First-principles data

[r2SCAN] Ti3Nb2In3 (Immm): main component Vzz of the EFG tensor at Nb = 3.50 ×10²¹ V/m², quadrupole asymmetry parameter for niobium = 0.16, abs(CQ) for Nb = 27.1 MHz, highest NQR transition frequency for Nb = 4.50 MHz
[r2SCAN] KLi4Ag3Cl12 (Im-3): main component Vzz of the EFG tensor at K = 0.00 ×10²¹ V/m², main component Vzz of the EFG tensor at Li = 0.01 ×10²¹ V/m², main component Vzz of the EFG tensor at Ag = -2.18 ×10²¹ V/m², quadrupole asymmetry parameter for silver = 0.72, main component Vzz of the EFG tensor at Cl = 17.2 ×10²¹ V/m², quadrupole asymmetry parameter for chlorine = 0.33
[r2SCAN] Ni2MnGe (P4/mmm): main component Vzz of the EFG tensor at Ni = -5.17 ×10²¹ V/m², quadrupole asymmetry parameter for nickel = 0.09, abs(CQ) for Ni = 20.3 MHz, highest NQR transition frequency for Ni = 10.1 MHz, main component Vzz of the EFG tensor at Mn = -4.48 ×10²¹ V/m², quadrupole asymmetry parameter for manganese = 0.01
[r2SCAN] La4AgGeN (Cmcm): main component Vzz of the EFG tensor at N = 2.38 ×10²¹ V/m², quadrupole asymmetry parameter for nitrogen = 0.02, abs(CQ) for N = 1.18 MHz, highest NQR transition frequency for N = 0.890 MHz